isotropic Eliashberg theory in r2SCAN gives TiNbB4 [#191] a superconducting temperature by isotropic Eliashberg theory in r2SCAN, with any correction for spin-orbit coupling of 0.0 K.

r2SCAN+rVV10, for the best-conducting or the mean polarisation predicts that Nb8Ru [#69] has an energy of the lowest plasmon for the best-conducting or the mean polarisation of 10.83 eV.

HSE06 gives LaGaSe2 [#166] a calculated band gap of 1.54 eV.

the Boltzmann equation for a metal (r2SCAN, scaled by Ziman's formula, with PBEsol's spin-orbit correction) gives fcc Th (spin-orbit: if heavy) a phonon-limited resistivity at 77 K by Ziman's formula of 3.08 μΩ cm.

HSE06, with a core hole gives Sr2Ti3O8 [#12] a range of the O 1s binding energies over the sites in HSE06 of 0.37 eV.

r2SCAN+rVV10 gives V8O [#12] a bulk modulus of 215 GPa.

r2SCAN+U predicts that BaY2CoO5 [#71] has a largest atomic moment of 2.45 μB, a magnetisation of 0.00 T and a lead of parallel spins over the best other order of -58 meV per magnetic atom.

r²SCAN gives In2HfO5 [#62] a net moment of 0.00 μB/atom.

r²SCAN predicts that Ag3ZnIn [#198] has a mean ε2 of the transitions between bands from 800 to 2500 nm of 72.6, a mean absorption of a small sphere in water from 700 to 1350 nm of 2.8 μm² per μm³ and a mean absorption of a small sphere in water from 400 to 700 nm of 10.2 μm² per μm³.

r2SCAN+rVV10 gives BiSb3Se6 [#11] a shear modulus of 10 GPa and a Young's modulus of 26 GPa.

r²SCAN predicts that LaCo2B2 [#139] has a density of 7.02 g/cm³, an energy above competing phases of -55 meV/atom, a cohesive energy of 5.57 eV/atom and a states at Fermi level of 0.40 per eV per atom.

r2SCAN+rVV10 gives NbI3Cl [#12] a net moment of 0.00 μB/atom.